DFT results

## ZrAsBr (P3m1, trigonal), two-dimensional crystal, 2 layers
HSEsol results
remark: doubtful
E_vac − E_CBM: 3.42 eV

## CdCl2-type NiI2, two-dimensional crystal, 1 layer
PBE+D3(BJ) results
remark: not the ground state
E_vac − E_CBM: 4.85 eV

## Al2Se3 (Cc, monoclinic), (010) slab, 10.0 Å film
PBE0@PBE results
E_vac − E_CBM: 3.48 eV

## InBr3 (C2/m), sheet, 1 layer
PBE+D3(BJ) results
E_vac − E_CBM: 4.34 eV

## TiO2 (Pnma, orthorhombic), (001) slab, 13.6 Å film
GGA-PBE results
E_vac − E_CBM: 4.14 eV
measured: TiO2 (phase not stated): electron affinity 4.1 eV (from conduction band minimum versus vacuum)

## wurtzite HgSe, (11-20) slab, 6.5 Å film
LDA results
E_vac − E_CBM: 4.57 eV

## In2NAs (R3m, rhombohedral), (11-20) slab, 5.8 Å film
GGA-PBEsol results
E_vac − E_CBM: 4.59 eV

## orthorhombic LiGaS2, (010) slab, 7.9 Å film
optB88-vdW results
E_vac − E_CBM: 3.75 eV

## LiF, (001) film, about 10 Å thick, with Na for the outermost Li
GGA-PBEsol results
E_vac − E_CBM: 0.66 eV

## MoS2, two-dimensional crystal
LDA results
E_vac − E_CBM: 4.30 eV

## MgHgS2 (R3m, rhombohedral), (11-20) slab, 8.3 Å film
PW91 results
E_vac − E_CBM: 4.46 eV

## Y2HfO5 (Cmcm, orthorhombic), (001) slab, 10.9 Å film
HSE06@PBE results
E_vac − E_CBM: 1.09 eV

## TiSiO4 (Cmmm, orthorhombic), (100) slab, 6.3 Å film
GGA-PBE results
E_vac − E_CBM: 4.69 eV

## Ga2AlP3 (Imm2, orthorhombic), (100) slab, 7.7 Å film
HSE06@PBE results
E_vac − E_CBM: 3.96 eV

## thortveitite-type In2Ge2O7 (C2/m), (110) surface, 5.3 Å film
GGA-PBE results
E_vac − E_CBM: 5.86 eV

## Ga5Sb4Bi (R3m), (11-20) surface, 4.4 Å film
GGA-PBE results
E_vac − E_CBM: 3.88 eV